Computed values

Crystal	Symmetry	Theory	Density of states within about 0.2 eV of the Fermi energy [states/eV per atom]	Average Fermi velocity [10⁵ m/s]	Spin polarisation in the vicinity of the Fermi level [%]	VRH shear modulus G [GPa]	Aggregate Young's modulus Y (VRH) [GPa]	Single-crystal elastic constant C11 [GPa]
CoFe2Ge	F-43m	LDA	0.543	3.425	18.92	84.36	227.4	299.4